Computed values

formula	space group	case	measured	method	remark	result
monoclinic GeSi$_{6}$C	Pm	-	-	DFT-PBEsol	-	unit-cell edge length a 6.379 Å; unit-cell edge length b 3.659 Å; lattice constant c 6.401 Å; mass density 2.981 g/cm³; mean nearest-neighbor separation 2.146 Å; β angle of the conventional unit cell 109.3 deg
monoclinic zirconium tin oxide ZrSnO$_{4}$	C2	-	-	DFT-PBEsol	doubtful	unit-cell edge length a 10.28 Å; unit-cell edge length b 5.876 Å; lattice constant c 10.12 Å; β angle of the conventional unit cell 91.43 deg; mean Zr-site bond distance (CN = 4) 1.940 Å
trigonal In$_{8}$TeS$_{3}$Se$_{4}$	P3m1	[1$\bar{1}$00] axis strained uniaxially by +2%	-	r2SCAN+D3(BJ)	-	unit-cell edge length a 4.060 Å; lattice constant c 33.39 Å; mass density 5.145 g/cm³; mean nearest-neighbor separation 2.629 Å; minimum first-shell coordination distance d$_{min}$ of Se 2.643 Å; longest Se bond length in the first coordination shell 2.656 Å
orthorhombic Na-Y-Zn-In compound NaY$_{2}$Zn$_{8}$In	Pmm2	[001] axis strained uniaxially by -0.8%	-	DFT-PBE	-	unit-cell edge length a 4.496 Å; unit-cell edge length b 6.708 Å; lattice constant c 7.710 Å; mass density 5.990 g/cm³; mean nearest-neighbor separation 2.734 Å; minimum first-shell coordination distance d$_{min}$ of Zn 2.574 Å
TiPtSe2Te2	-	sheet, +1% uniaxial strain along a shortest lattice vector	-	DFT-r2SCAN	-	unit-cell edge length a 3.782 Å; unit-cell edge length b 6.257 Å; mean nearest-neighbor separation 2.577 Å; out-of-plane distance between the outermost atoms 3.436 Å; minimum first-shell coordination distance d$_{min}$ of Ti 2.510 Å; longest Ti bond length in the first coordination shell 3.326 Å
tetragonal strontium titanium niobium oxide Sr$_{2}$TiNbO$_{6}$	P4/mmm	-	-	DFT-PBEsol	-	unit-cell edge length a 3.959 Å; lattice constant c 7.919 Å; mass density 5.512 g/cm³; mean nearest-neighbor separation 2.121 Å
orthorhombic tantalum(V) oxide (Ta$_{2}$O$_{5}$)	Pmmn	under biaxial strain of -0.5% in the (100) plane	unstrained Ta2O5 (rhombic): density 8.2 g/cm³	DFT-PBE	-	unit-cell edge length a 3.879 Å; unit-cell edge length b 13.04 Å; lattice constant c 3.890 Å; mass density 7.460 g/cm³; mean nearest-neighbor separation 1.918 Å; minimum first-shell coordination distance d$_{min}$ of Ta 1.876 Å
tetragonal Pr-Ni-In compound Pr$_{2}$Ni$_{2}$In	P4/mbm	-	-	DFT-PBE	-	unit-cell edge length a 7.579 Å; lattice constant c 3.854 Å